DFT results

* Rb3NpO4(OH)2·3H2O [C2/c]: r2SCAN shifted to the HSE06 gap+SOC refractive index n at 7° from [100] (λ = 589 nm) 1.59, refractive index along the b axis at 589 nm 1.69, refractive index (589 nm, nearly ⊥ ab plane) 1.74
* NiBiLiF6 [P4_2nm, No. 102]: r2SCAN+U shifted to the HSE06 gap refractive index at 589 nm (E ⊥ c) 1.64, c-axis refractive index at 589 nm 1.67
* CoAt2 [I-42d, No. 122]: r2SCAN+rVV10 shifted to the HSE06 gap refractive index at 589 nm (E ⊥ c) 2.47, c-axis refractive index at 589 nm 2.51
* La3TaO7 [P-1]: r2SCAN shifted to the HSE06 gap n(589 nm) at 29° from c 2.06, refractive index n at 46° from [100] (λ = 589 nm) 2.07, real part of the refractive index at 589 nm with the electric field 35° off the b axis 2.09